lutetium nickel zinc oxide Lu2NiZnO6 (C2/m, no. 12) by DFT-PBEsol -> mean distance from the Lu site to its 5 nearest neighbours 2.227 Å